DFT results

Within rev-vdW-DF2, aluminum substituting for tin (next to 6 Se) in trigonal Sn2Ge2S3Se5 (P3m1, trigonal) (1 of 6 replaced) (remark: doubtful: it includes the strain energy of another functional's geometry) is found to have an energy of substitution of -1.04 eV. Sulfur substituting for bromine in tetragonal Sr3AsClBr2 (P4/mmm, tetragonal) (1 of 8 replaced) was studied in HSE06, where its theoretical largest gap near E_F equals 2.400 eV and its theoretical HOMO-LUMO gap equals 0.000 eV. The (100) surface of orthorhombic ZnSr2Sb2 (Cmc21, orthorhombic) (4.6 Å slab) was studied in HSE06, where its valence band maximum below the vacuum level equals 3.21 eV. Tellurium substituting for chlorine in hexagonal SrHOCl (P63mc, hexagonal) (1 of 8 replaced) was studied in MGGAC, where its total magnetization of the cell equals 1.004 Bohr magnetons and its largest single-site spin moment (m_max) equals 0.458 Bohr magnetons. Within PBEsol, scheelite-type YAsO4 (I41/a, tetragonal) is found to have an elastic constant C33 of 225.1 GPa, an elastic constant C44 of 67.45 GPa, a highest Γ-point phonon frequency of the simulation cell of 800.7 cm-1, a Voigt-Reuss-Hill Poisson ratio ν_VRH of 0.298, a longitudinal wave speed c_L in a polycrystal of 6.830 km/s and a polycrystalline transverse sound velocity of 3.666 km/s. Within HSE06, cubic Ni6BSn2 (Fm-3m, cubic) is found to have a theoretical energy band gap of 0.00 eV. A neutral aluminum-site vacancy (site 3 of 3) in rhombohedral Al5GaPAs5 (R3, rhombohedral) (24-atom supercell, referenced to the pure elements) was studied in LDA, where its defect formation energy equals 4.15 eV. tetragonal ordered Sn0.875Ge0.125O (P4mm, tetragonal) was studied in r2SCAN+rVV10, where its cell parameter a equals 5.330 Å and its cell length c equals 9.438 Å. Within MS-B86bl, tetragonal NiPtNb2 (I4/mmm, tetragonal) is found to have a density of states within about 0.4 eV of the Fermi energy of 0.717 states/eV per atom. monoclinic Sn2La4O (P21/m, monoclinic) was studied in r2SCAN, where its density of states within about 0.4 eV of the Fermi energy equals 0.745 states/eV per atom. Within SCAN, rhombohedral HfTeHI (R3m, rhombohedral) is found to have a m_e* of 0.65 m_e. ZrTa3Pt2Ge4 (Cm) was studied in vdW-DF3-opt2, where its V/N equals 16.8 Å^3/atom. Within r2SCAN+SOC, a neutral hydrogen interstitial defect in tetragonal AlRh6V (P4/mmm, tetragonal) (32-atom supercell, referenced to the pure elements) is found to have a defect formation energy of 0.00 eV. Within PBEsol, cobalt substituting for palladium in cubic Pd12W (Im-3, cubic) (1 of 24 replaced) is found to have an energy of substitution of 0.55 eV. Ba substituting for Sr in cubic SrTiO3 (Pm-3m) (1 in 8) was studied in WC (remark: doubtful: it includes the strain energy of another functional's geometry), where its energy of substitution equals 0.31 eV. Within HSE06, the (100) surface of Ti2Pt2Pd (P4/mbm) (10.9 Å film) is found to have a density of states within about 0.2 eV of the Fermi energy of 0.537 states/eV per atom.